DFT results

Ni4AlGe3 (Cm) was studied in DFT-r2SCAN, where its colour CIELAB (L*) equals 77, its colour CIELAB (a*) equals 1, its colour CIELAB (b*) equals 8 and its colour CIELAB (C*) equals 8.
Within DFT-r2SCAN, BaIr5Si3 (Cmcm) is found to have a colour CIELAB (L*) of 76, a colour CIELAB (a*) of -1, a colour CIELAB (b*) of 3 and a colour CIELAB (C*) of 3.
La2MgCu3Zn4 (P-4m2) was studied in DFT-r2SCAN, where its colour CIELAB (L*) equals 82, its colour CIELAB (a*) equals -1, its colour CIELAB (b*) equals 3 and its colour CIELAB (C*) equals 3.
Within DFT-r2SCAN, Ni3AlSi (C2/m) is found to have a colour CIELAB (L*) of 73, a colour CIELAB (a*) of 5, a colour CIELAB (b*) of 3 and a colour CIELAB (C*) of 6.
Within DFT-r2SCAN, HfZr2Ru5Si2 (P4/mbm) is found to have a colour CIELAB (L*) of 78, a colour CIELAB (a*) of 1, a colour CIELAB (b*) of 1 and a colour CIELAB (C*) of 2.
RuGe2 (C2/m) was studied in DFT-r2SCAN, where its colour CIELAB (L*) equals 76, its colour CIELAB (a*) equals 1, its colour CIELAB (b*) equals -1 and its colour CIELAB (C*) equals 1.
Ca6AgAl (I4/mmm) was studied in DFT-r2SCAN, where its colour CIELAB (L*) equals 86, its colour CIELAB (a*) equals -2, its colour CIELAB (b*) equals 22 and its colour CIELAB (C*) equals 22.
Hf2ZnGa (Amm2) was studied in DFT-r2SCAN, where its colour CIELAB (L*) equals 71, its colour CIELAB (a*) equals 0.00, its colour CIELAB (b*) equals 6 and its colour CIELAB (C*) equals 6.
Ni6Ge2B (P-62m) was studied in DFT-r2SCAN, where its colour CIELAB (L*) equals 78, its colour CIELAB (a*) equals 0.00, its colour CIELAB (b*) equals 4 and its colour CIELAB (C*) equals 5.
Pd5Zn2In (I4/mmm) was studied in DFT-r2SCAN, where its colour CIELAB (L*) equals 83, its colour CIELAB (a*) equals -1, its colour CIELAB (b*) equals 7 and its colour CIELAB (C*) equals 7.
Ca2RhIrSi2 (Ibam) was studied in DFT-r2SCAN, where its colour CIELAB (L*) equals 76, its colour CIELAB (a*) equals -4, its colour CIELAB (b*) equals 12 and its colour CIELAB (C*) equals 13.
CaGeSi (C2/m) was studied in DFT-r2SCAN, where its colour CIELAB (L*) equals 73, its colour CIELAB (a*) equals -1, its colour CIELAB (b*) equals -5 and its colour CIELAB (C*) equals 5.
ScTi2Rh3 (P4/mmm) was studied in DFT-r2SCAN, where its colour CIELAB (L*) equals 73, its colour CIELAB (a*) equals 5, its colour CIELAB (b*) equals 1 and its colour CIELAB (C*) equals 5.
Hf5Ru4Cu (P4/mmm) was studied in DFT-r2SCAN, where its colour CIELAB (L*) equals 76, its colour CIELAB (a*) equals -1, its colour CIELAB (b*) equals 5 and its colour CIELAB (C*) equals 5.
SrPd4Te2 (P42/mnm) was studied in DFT-r2SCAN, where its colour CIELAB (L*) equals 74, its colour CIELAB (a*) equals 3, its colour CIELAB (b*) equals 3 and its colour CIELAB (C*) equals 4.
Within DFT-r2SCAN, Ti6IrZn (Pm-3) is found to have a colour CIELAB (L*) of 81, a colour CIELAB (a*) of 1, a colour CIELAB (b*) of 7 and a colour CIELAB (C*) of 7.
ScMgIr4 (F-43m) was studied in DFT-r2SCAN, where its colour CIELAB (L*) equals 88, its colour CIELAB (a*) equals -6, its colour CIELAB (b*) equals 2 and its colour CIELAB (C*) equals 6.
CaNiPt (Imma) was studied in DFT-r2SCAN, where its colour CIELAB (L*) equals 79, its colour CIELAB (a*) equals 1, its colour CIELAB (b*) equals 6 and its colour CIELAB (C*) equals 6.
Within DFT-r2SCAN, Ag2Au3In (Pmmn) is found to have a colour CIELAB (L*) of 92, a colour CIELAB (a*) of -4, a colour CIELAB (b*) of 18 and a colour CIELAB (C*) of 18.
TiVAl (P63/mmc) was studied in DFT-r2SCAN, where its colour CIELAB (L*) equals 81, its colour CIELAB (a*) equals -1, its colour CIELAB (b*) equals 4 and its colour CIELAB (C*) equals 5.
LaIrAs (I41md) was studied in DFT-r2SCAN, where its colour CIELAB (L*) equals 75, its colour CIELAB (a*) equals -2, its colour CIELAB (b*) equals 5 and its colour CIELAB (C*) equals 5.
Within DFT-r2SCAN, Zr6RuBi2 (P-62m) is found to have a colour CIELAB (L*) of 77, a colour CIELAB (a*) of 1, a colour CIELAB (b*) of 5 and a colour CIELAB (C*) of 5.
Ca2InSbAs (P21/m) was studied in r²SCAN+rVV10, where its colour CIELAB (L*) equals 71, its colour CIELAB (a*) equals 3, its colour CIELAB (b*) equals 6 and its colour CIELAB (C*) equals 7.
Within DFT-r2SCAN, Hf5N4 (R-3m) is found to have a colour CIELAB (L*) of 86, a colour CIELAB (a*) of 0.00, a colour CIELAB (b*) of 7 and a colour CIELAB (C*) of 7.